Simulation summary

At the HSE06 hybrid DFT level, a defect pair of Sr on the Zr site and C on the O site (Sr(Zr)–C(O)) in monoclinic ZrO2 (charge -1, spin 1/2, on the O site with 3 Zr at a mean 2.09 Å, about C1 symmetry, nucleus: O with 4 Zr at 2.13 to 2.27 Å, 2.71 Å from the atom with the most spin) shows a spin-up minus spin-down p occupation in the atom's PAW sphere of 0.008 electrons.
According to DD-PBE0 on HSE06 geometries, a defect pair of Ti on the Hf site and Si on the Hf site (Ti(Hf)–Si(Hf)) in polar orthorhombic HfO2 in Pca2_1 (charge +1, spin 1/2, about C1 symmetry, nucleus: Ti with 6 O at 1.84 to 2.24 Å, part of the defect, 5.13 Å from the atom with the most spin) (remark: transition-metal guests' couplings missed their lab check; a lower, rearranged state exists; the electron may be partly the host's own) has a ⁴⁷Ti Fermi contact term a_iso of 0.01 MHz and an A_dip(⁴⁷Ti) (A∥ = A_iso + 2A_dip) of -0.04 MHz.
At the harmonic transition-state theory on rev-vdW-DF2 level, the reaction Ru(CH2CHCHCH2)(PhEt)* → Ru(PhEt)* + CH2CHCHCH2* on Ru(0001) precovered with 7.5 NH per nm² (1.59 nm² cell, PhEt: ethylbenzene) (remark: this method missed its lab check on clean surfaces' barriers; the layer has a lower arrangement that the search missed; the barrier may be far too high, as the path may not begin at the reactant's lowest pose; a lower path may have been missed; only an estimate, as no saddle converged; may be too fast, as any rise to the separated fragments isn't counted) shows a log10 of the reactive sticking coefficient at 300 °C, neglecting site blocking by the layer of -4.9.
At the HSE06 on r2SCAN geometries level, an O atom (bonded to 2 Ga and 1 Zn; 3.60 Å from the defect) at interstitial H (charge -1; as a hydroxyl; nearest metals Ga at 2.4 Å, In at 2.7 Å, Ga at 3.0 Å, Ga at 3.3 Å and Ga at 3.4 Å) in non-crystalline In–Ga–Zn oxide with [In]:[Ga]:[Zn] = 1:4:1 (remark: such values missed their lab check; a learned potential made the glass; metals trap two of the electrons, and in HSE06 such forms are almost never as stable as charge +1; includes a lasting rearrangement of the glass) shows a ¹⁷O NMR quadrupolar coupling parameter C_Q of 3.42 MHz.
At the LAK on r2SCAN geometries level, MgZnO2:Ce (space group Pmc2₁) with Ce substituting 12.5% of Mg, [Ce_Mg] = 2.6×10²¹ cm⁻³ (chemically ordered alloy, periodic neutral impurities, r2SCAN lattice of the undoped host, spin-orbit coupling neglected) (remark: the same calculation in HSE06 missed its lab check) shows a rigid-band blue shift of the absorption edge of the undoped host at the same electron density of 1.577 eV, an optical effective mass of the undoped host in the rigid-band approximation at the same electron concentration of 0.596 m₀ and a bare plasma energy for the same number of electrons in the rigid bands of the undoped host of 2.47 eV.
According to HSE06 hybrid DFT, an Al atom (bonded to 5 O at 1.80 to 2.00 Å; 2.6 Å from the defect's centre; 3.3 Å into the amorphous Al2O3 from the interface) at an O vacancy (charge +2; 3.1 Å into the amorphous Al2O3 from the interface) in a stack of a-HfO2/a-Al2O3 stack (remark: one small model of the interface; atoms move off their sites; the defect has rebonded away from its first site) has an IAO-derived net atomic charge q(Al) in the ground state of 1.34 e.
According to HSE06+D3(BJ), interstitial hydrogen close to the interface of a-HfO2 on 1L WS2 (0.4 Å into monolayer WS2 from interface 2, bonded to 1 O in charge state +1 and to 1 Hf in charge state -1) (remark: one site in one model) has a H–S bond length, the shortest bond of the H atom, in charge state 0 of 1.401 Å, a net atomic charge on the H atom from IAO population analysis, charge state 0 of 0.04 e and a maximum on-site spin moment from Hirshfeld partitioning, on W, charge state 0 of 0.54 Bohr magnetons.
According to HSE06-D3(BJ)//r2SCAN+rVV10 with a ωB97M-V cluster correction, the reaction O-H* + O-Ti(C5Me5)(OMe)2* → (O)2Ti(C5Me5)(OMe)* + MeOH (later ligand exchange; following O-H* + Ti(C5Me5)(OMe)3 → O-Ti(C5Me5)(OMe)2* + MeOH; the grafted Ti is bonded to one O of the surface) on amorphous SiO2 with 4.1 OH per nm² (1.45 nm² cell) (remark: r2SCAN+rVV10 missed its lab check on barriers; may be largely strain; one patch of a glass that a learned potential made) has an activation energy of 1.17 eV and a reverse barrier from the adsorbed products of 0.25 eV.
At the optB88-vdW//rev-vdW-DF2 level, the reaction Mo(CH2CHCH2)Cp(CO)2* + O* → Mo(CH2CHCH2)Cp(CO)* + CO2* on Mo(111) (remark: this method puts whole depositions too far uphill; an adsorbate's ring lies on the surface, and has nearly left its metal) shows a ΔE_rxn (species adsorbed separately) of 0.11 eV.
At the RPBE//rev-vdW-DF2 level, SiBrN(CH3)2* → N(CH3)2* + SiBr* on TiSi2(021) (C49, Si-term., a < c < b) shows a barrier height from the adsorbed reactant to the transition state of 0.21 eV.
At the r2SCAN ΔSCF on HSE06 geometries level, an N atom (bonded to 4 Ga at 1.86 to 2.01 Å; 3.2 Å from the defect's centre; 6.0 Å into the GaN from the interface at the N face (000-1) of GaN) at an N vacancy (charge +3; 6.0 Å into the GaN from the interface at the N face (000-1) of GaN) in a stack of Si3N4 on polar GaN surfaces (remark: atoms' shifts narrowly missed their lab check; one small model of the interface; a final state kept from drawing electrons into an empty level) shows a N 1s BE shift vs. the same atom without the defect of 1.14 eV.
According to HSE06 on r2SCAN geometries, a Zn atom (bonded to 5 O; 2.36 Å from the defect) at an O vacancy holding two H (charge +2; as one H on metal and a hydroxyl; the missing O was bonded to 4 Zn; nearest metals Zn at 1.9 Å, Zn at 1.9 Å, Zn at 2.3 Å, Zn at 2.9 Å and Zn at 3.1 Å) in amorphous Ga-Zn oxide (Ga:Zn = 1:5) (remark: such values missed their lab check; a learned potential made the glass) has a ⁶⁷Zn quadrupolar coupling constant C_Q of -37.4 MHz.